Simulation summary

* ordered IrIn0.2Ga0.8 (P4/mmm): DFT (r2SCAN) ΔE_f -0.4 eV per atom